| crystal | space group | case | functional | remark | average electron effective mass [m0] |
|---|---|---|---|---|---|
| O14P5Sb3 | P-1, #2 | - | GGA-PBEsol | doubtful | 2.87 |
| Cl | Pbca | at 8 GPa | rVV10 | doubtful: it relaxed to a cell whose proportions differ from the given one's by over 8% | 0.92 |
| Al3AsGa4P6 | R3m, #160 | - | r²SCAN | - | 0.38 |
| FK3O4Se | P-43m, #215 | in the unit cell of K3TeO4F | GGA-PBEsol | - | 0.63 |